Q: What does DFT-r2SCAN give for La2Pt8Ge (Amm2)?
A: The resistivity times mean free path along worst axis is 26.4 ×10⁻¹⁶ Ω m².

Task: estimate the r2SCAN+U result for Sr2LaCu3O6 (No. 123).
Answer: mean Bader basin volume (Sr) 17.9 Å³, mean Bader basin volume (La) 16.9 Å³, mean Bader basin volume (Cu) 14.3 Å³ and mean Bader basin volume (O) 13.0 Å³

Task: estimate the DFT-r2SCAN result for TlBi3O4I2 (Amm2).
Answer: mean electron mass 0.35 electron masses

Q: What does DFT-HSE06 give for C8H5ClO3 (P21/c)?
A: The theoretical band gap is 3.25 eV.

Q: What does DFT-r2SCAN give for SrLaRh2Al4 (No. 38)?
A: The wavelength (dip in reflectance) is 520 nm and the reflectance (dip in reflectance) is 44 %.

Task: estimate the DFT-r2SCAN result for Cr2Mn4Zn3C3 (No. 15).
Answer: mean Bader charge (Cr) 0.99 e, mean Bader charge (Mn) 0.78 e, mean Bader charge (Zn) -0.25 e and mean Bader charge (C) -1.45 e

Task: estimate the DFT-r2SCAN result for SrAgAu2Zn (I-4m2).
Answer: states at the Fermi level 0.38 per eV per atom

Task: estimate the r2SCAN+rVV10 result for K2PtTe2 (No. 71).
Answer: energy of formation -0.91 eV per atom